DFT results

crystal  symmetry  case  functional  remark  result
beta-Si3N4  P63/m  B on Si's site next to P on Si's site, charge -1, spin 1/2, about C1 symmetry, nucleus: N with 1 P at 1.71 Å and 2 Si at 1.74 to 1.75 Å, 1.71 Å from the atom with the most spin  r²SCAN on HSE06 geometries  this charge is never the stable one  ¹⁴N nuclear quadrupole coupling constant -2.80 MHz; integrated spin magnetization in the atom's Voronoi volume 0.070 electrons
wurtzite AlN  P63mc  vacancy of Al, charge -1, spin 1, about Cs symmetry, nucleus: N with 3 Al at 1.79 to 1.82 Å, 3.37 Å from the atom with the most spin, mean of 2 alike  HSE  the sign means little, as η is near 1  ¹⁴N nuclear quadrupole coupling constant -0.43 MHz; EFG asymmetry (V_xx − V_yy)/V_zz 0.91
gallium nitride (GaN)  -  Fe_Ga-V_N, charge +3, spin 5/2, about C3v symmetry, nucleus: N with 1 Fe at 1.90 Å and 3 Ga at 1.94 to 2.00 Å, 1.9 Å from the atom with the most spin, mean of 3 alike  r²SCAN on HSE06 geometries  -  ¹⁴N nuclear quadrupole coupling constant -0.82 MHz; integrated spin magnetization in the atom's Voronoi volume 0.217 electrons
sinoite (disilicon dinitride oxide)  -  V_O-V_Si, charge -1, spin 1/2, about C1 symmetry, nucleus: N with 2 Si at 1.63 Å, 3.05 Å from the atom with the most spin  DD-PBE0 on HSE06 geometries  the sign means little, as η is near 1  ¹⁴N nuclear quadrupole coupling constant 0.92 MHz
c-boron nitride  -  V_B-V_N, charge +2, spin 1, about C3v symmetry, nucleus: N with 4 B at 1.56 to 1.58 Å, 2.47 Å from the atom with the most spin, mean of 6 alike  r²SCAN on HSE06 geometries  -  ¹⁴N nuclear quadrupole coupling constant 0.29 MHz; integrated spin magnetization in the atom's Voronoi volume 0.038 electrons
monoclinic hafnium oxide  P21/c  N_O-N_O, charge +2, spin 1, on the O site with 3 Hf at a mean 2.08 Å and the O site with 3 Hf at a mean 2.08 Å, about C1 symmetry, nucleus: N with 1 N at 1.27 Å and 2 Hf at 2.22 to 2.26 Å, part of the defect and with the most spin  DD-PBE0 on HSE06 geometries  the sign means little, as η is near 1  ¹⁴N nuclear quadrupole coupling constant 0.80 MHz
low quartz (silica)  -  N_O, charge +1, spin 1, about C1 symmetry, nucleus: N with 2 Si at 1.80 to 1.81 Å, part of the defect and with the most spin  r²SCAN on HSE06 geometries  HSE06, which gave the structure, may spread the hole too far  ¹⁴N nuclear quadrupole coupling constant -4.27 MHz; integrated spin magnetization in the atom's Voronoi volume 1.703 electrons